{"compound": "NaBeAs", "space_group": "No. 194", "system": "(0001)-oriented surface, terminated by a half-occupied layer of Na over BeAs", "method": "r²SCAN", "γ_surf [J/m^2]": 0.60}
{"compound": "Mo2C", "space_group": "P-31m", "system": "dilute Ru solute", "method": "r²SCAN", "remark": "it replaces Mo", "solution energy at the solubility limit [eV]": 0.78, "relaxation volume ΔV_rel [Å³ per solute atom]": -1.1}
{"compound": "AgCd2GaS4", "space_group": "I-42m", "system": "Mg on Ga's site", "method": "r2SCAN with HSE06 band edges", "remark": "further charges may be stable", "(1−/0) thermodynamic transition level above the valence band edge [eV]": 0.20, "(1−/0) thermodynamic transition level below the conduction band edge [eV]": 1.90}
{"compound": "selenious anhydride", "space_group": "No. 135", "experimental value": "formation enthalpy -230.1 kJ/mol (298 K)", "method": "r2SCAN+rVV10", "ΔH_f [eV per atom]": -0.75}
{"compound": "BiFeIrO6", "space_group": "No. 163", "method": "r²SCAN", "density of states at the Fermi level with spin-orbit coupling [per eV per atom]": 0.37}
{"compound": "Cu3AsSe4", "space_group": "No. 121", "system": "dilute Au impurity", "method": "r²SCAN", "remark": "it replaces As", "solution energy at the solubility limit [eV]": 0.45, "relaxation volume ΔV_rel [Å³ per solute atom]": -1.3}
{"compound": "monoclinic Cr3S4", "system": "(001)-oriented surface, terminated by Cr over S", "method": "r²SCAN", "work function [eV]": 3.75}
{"compound": "ordered CuIn0.5Al0.5S2", "space_group": "No. 121", "system": "magnesium-on-aluminum substitution", "method": "r2SCAN with HSE06 band edges", "number of unpaired spins in charge state 0": 1, "number of unpaired spins in charge state -1": 0.00}